- gaseous Rh(iPr-amd)(CO)2, name: dicarbonyl(N,N'-diisopropylacetamidinato)rhodium: G0W0@ωB97X-D3(BJ)//ωB97X-D3(BJ) (remark: not checked against measurements) binding energy of occupied level 31, counted from the highest, with levels of like energy grouped 34.5 eV
- gaseous Rh(Me-amd)(cod), name: (1,5-cyclooctadiene)(N,N'-dimethylacetamidinato)rhodium: G0W0@ωB97X-D3(BJ)//ωB97X-D3(BJ) (remark: not checked against measurements) binding energy of occupied level 31, counted from the highest, with levels of like energy grouped 24.1 eV, binding energy of occupied level 32, counted from the highest, with levels of like energy grouped 25.6 eV, binding energy of occupied level 33, counted from the highest, with levels of like energy grouped 26.2 eV, binding energy of occupied level 34, counted from the highest, with levels of like energy grouped 28.7 eV